DFT results

We ran HSE06 hybrid DFT on Au₂Ag₃In₂ in C2/m (remark: doubtful: it includes the strain energy of another functional's geometry) and found that its ΔHf is -0.11 eV/atom.

When the (101) LaInOSe₂ surface in P4/nmm (7.8 Å slab) is calculated with HSEsol, the calculated band-gap energy is 2.23 eV.

When a neutral S-on-Sb antisite in Ag2SbBS4 in Pmn21 (32-atom cell) is calculated with HSE06 hybrid DFT, the calculated largest Eg near the Fermi energy is 1.741 eV and the calculated electronic gap between occupied and empty levels is 0.000 eV.

When Mg₈Au₂Cu₄AlGa in P2/m is calculated with PET-OMat-S (machine-learned potential), the K0 is 66 GPa.

We ran HSE06 hybrid DFT on the (110) ordered Zr₂.₅Ti₀.₅Zn₂ surface in P4/mmm (9.2 Å slab) and found that its work function φ is 4.12 eV.

We ran DFT-LDA on MnIr₃Al₂ in P4/mmm and found that its average DOS within approximately ±0.4 eV of the Fermi level is 0.442 states/eV per atom and its largest on-site spin moment is 3.205 μB.

When the (101) surface of Sc3Rh2Al in P4/mmm (12.3 Å film) is calculated with r2SCAN meta-GGA (remark: doubtful), the average DOS within approximately ±0.2 eV of the Fermi level is 0.598 states/eV per atom.

When Sr₂FeO₃F in I4mm is calculated with r2SCAN meta-GGA, the largest on-site spin moment is 3.779 μB.

When a (001) surface slab of RuGaO₄ (~8 Å thick ({101} of the parent tetragonal lattice), outermost O replaced by Se) is calculated with r2SCAN meta-GGA, the work function φ is 5.30 eV.

When ordered In₀.₈₇₅Al₀.₁₂₅Sb in Amm2 is calculated with B3LYP, the calculated largest Eg near the Fermi energy is 0.603 eV and the calculated electronic gap between occupied and empty levels is 0.603 eV.

We ran HSE03 on the (100) surface of Cs2MgI4 in I4/mmm (8.7 Å film) and found that its electron affinity is 2.34 eV.

When Ta₂TiCr₃P₃ in Amm2 is calculated with r2SCAN meta-GGA, the average DOS within approximately ±0.4 eV of the Fermi level is 0.429 states/eV per atom, the polycrystalline shear modulus in the Voigt-Reuss-Hill approximation is 144.2 GPa, the VRH Young's modulus is 361.9 GPa, the E_mix (ref. TaCrP and TiCrP, both P6̄2m) is -28.09 meV atom⁻¹, the Poisson's ratio νH in the Hill approximation is 0.255 and the longitudinal wave speed cL in a polycrystal is 6.839 km s⁻¹.

When La₅GaSe₄ in I4/m is calculated with r2SCAN meta-GGA, the calculated band-gap energy is 0.00 eV.

We ran CAM-B3LYP on Mg₂CdTeO₆ in R3 and found that its calculated largest Eg near the Fermi energy is 6.830 eV and its calculated electronic gap between occupied and empty levels is 6.830 eV.

We ran r²SCAN+rVV10 on the (010) surface of LaNiAu2 in Cmcm (14.6 Å film) and found that its average DOS within approximately ±0.2 eV of the Fermi level is 0.569 states/eV per atom.

When the (112̄0) BaFeO₆I surface in P312 (7.9 Å slab) is calculated with GGA-PBEsol (remark: not the ground state; doubtful: the cells may be in different spin or electronic states, so their differences needn't come from the stated change), the largest on-site spin moment is 2.281 μB.